r2SCAN+rVV10 gives Ba8N2S (C2/m, monoclinic) an elastic constant (C11) of 12.7 GPa, an elastic constant (C12) of 8.4 GPa, an elastic constant (C13) of 5.0 GPa, an elastic constant (C22) of 11.6 GPa, an elastic constant (C23) of 6.7 GPa and an elastic constant (C33) of 13.9 GPa.

r2SCAN gives Mn2YLaSi4 (Pm, monoclinic) a mean Bader basin volume (La) of 21.6 Å³, a mean Bader basin volume (Y) of 16.1 Å³, a mean Bader basin volume (Mn) of 13.9 Å³ and a mean Bader basin volume (Si) of 20.6 Å³.

r2SCAN gives Nb3TiMg4N8 (R-3m, rhombohedral) a states at the Fermi level per eV per atom of its element (Ti 3d) of 0.70, a states at the Fermi level per eV per atom of its element (Nb 4d) of 0.76 and a states at the Fermi level per eV per atom of its element (N 2p) of 0.14.

r2SCAN predicts that UCoSe3 (Pnma, orthorhombic) has a band centre from the Fermi level (filled shells, Se 4p) of -3.36 eV.

HSE06 predicts that Mn2TiF8 (C2/m) has a calculated band gap of 3.69 eV.

r2SCAN predicts that Sc4CuAl12 (Im-3m) has a mean Bader basin volume (Sc) of 12.0 Å³, a mean Bader basin volume (Cu) of 26.3 Å³ and a mean Bader basin volume (Al) of 17.9 Å³.

r2SCAN predicts that HfThN2Se (P21/m, monoclinic) has a nearest neighbours (Hf–N) of 2.05 Å, a nearest neighbours (Th–N) of 2.36 Å and a nearest neighbours (Hf–Se) of 2.64 Å.

r2SCAN+rVV10 predicts that LaBi3O4Br4 (Amm2) has a hole density of states mass of 2.9 m_e, an effective density of valence states at 300 K of 1.2e+20 per cm³ and a distance to the next valence band of 0.06 eV.

r2SCAN+rVV10 predicts that Fr2K5O2Br3 (I4/mmm) has a volume of 31.9 Å³/atom.

r2SCAN predicts that Ni2CuAl (P4/mmm) (remark: metallic, and in good metals electrons carry most of the heat) has an electronic thermal conductivity by Wiedemann Franz at 300 K of 84 W/(m K), a bulk over shear modulus of 2.08, a longitudinal sound speed of 6.35 km/s, a transverse sound speed of 3.44 km/s, a mean sound speed of 3.83 km/s, a Debye temperature of 510 K and a minimum lattice thermal conductivity of 1.5 W/(m K).

r2SCAN+rVV10 predicts that SrCaPbCl6 (P42nm) has an energy above hull of 61 meV/atom, a cohesive energy of 4.02 eV/atom, a density of 3.23 g/cm³ and a formation energy with spin-orbit coupling of -2.305 eV/atom.

r2SCAN predicts that ZnPd3Ca2 (R-3m, rhombohedral) has a mean Bader basin volume (Ca) of 13.7 Å³, a mean Bader basin volume (Pd) of 22.9 Å³ and a mean Bader basin volume (Zn) of 15.8 Å³.

r2SCAN predicts that TaMn3Na3Se8 (R-3m, rhombohedral) has a formation energy of -1.00 eV/atom.

r2SCAN gives BaAl2O(BO3)2 (R32) a quadrupole coupling size (Al) of 10.1 MHz, a highest NQR line (Al) of 3.04 MHz, a field gradient Vzz (B) of 2.71 ×10²¹ V/m², a field gradient's asymmetry (B) of 0.00, a quadrupole coupling size (B) of 2.66 MHz and a highest NQR line (B) of 1.33 MHz.

r2SCAN predicts that Sn4RuMg (I4/mcm, tetragonal) has a permittivity at 633 nm (ε1) of 9.7 and a permittivity at 633 nm (ε2) of 29.

r2SCAN gives SrLi2SiO4 (I-42m, tetragonal) a formation energy of -2.89 eV/atom.